{"compound": "the gas-phase protolysis Rh(CH2CHCH2)(CO)2 + CH3OH → Rh(CH3O)(CO)2 + CH3CHCH2", "method": "CCSD(T)//ωB97X-D3(BJ)", "remark": "the same calculation in ωB97M-V missed its lab check on activation energies; the saddle lies below the separated products; its basis overbinds saddles with such heavy atoms, so the barrier is probably too low", "enthalpy of activation at 298 K (singlet pathway, from separated reactants) [kJ/mol]": 63.5}